{"compound": "Ta10S21", "space_group": "Pmma", "method": "r2SCAN+rVV10", "magnetic moment [μB per atom]": 0.0}
{"compound": "CsPt2In3", "space_group": "P-3m1", "method": "r2SCAN+rVV10", "bulk modulus B [GPa]": 45}
{"compound": "Zn8FeGa3O9N3", "space_group": "P1", "system": "(010) face", "method": "RPBE", "RPBE molecular adsorption energy of H2O [eV]": -0.54}
{"compound": "OsSi22O44(PO4)", "space_group": "C2", "method": "HSE06", "theoretical band gap Eg [eV]": 3.4}